- clausthalite (PbSe), Ag replacing Pb (AgPb): r²SCAN+rVV10 nearest-neighbour distance d<sub>NN</sub> of Ag (neighbour: Se), charge -1 2.83 Å, magnitude of the Ag displacement from its lattice site for defect charge -1 0.27 Å